Computed values

V₂Ru₂Ge in No. 166 by a learned potential, quasi-harmonic to first order, on a structure that the potential relaxed and DFT didn't → thermal expansion coefficient along the c axis at 300 K from a machine-learned potential 7.6 ppm/K